{"compound": "OsMgO₄", "space_group": "Cmmm", "system": "(010) facet, film 9.7 angstroms in thickness", "method": "MS-B86bl", "workfunction [eV]": 5.66}
{"compound": "Sn₄Au₅", "space_group": "I4/m", "system": "(001) facet, film 6.1 angstroms in thickness", "method": "r2SCAN", "remark": "doubtful: it includes the strain energy of another functional's geometry", "γ_surf [J m⁻²]": 0.39}
{"compound": "Ga₄Ni₂Ca₃", "space_group": "C2/m", "method": "PBEsol", "remark": "without LO-TO splitting", "highest phonon wavenumber at q = 0 (without LO–TO splitting) [cm⁻¹]": 248}
{"compound": "AlMo₂Ti", "space_group": "F4̄3m", "system": "(110) facet, film 8.8 angstroms in thickness", "method": "HSE06", "calculated bandgap [eV]": 0.00}